DFT results

Compound  System  Theory  Remark  Work function with the adsorbate [eV]
adsorbate-free Mo(110)  adsorbed product of the step NH3 → NH2* + H* (NH3 dissociates at a bond to H), coverage 0.89 per nm²  r2SCAN on r2SCAN+rVV10 geometries  the product may have lower forms  4.29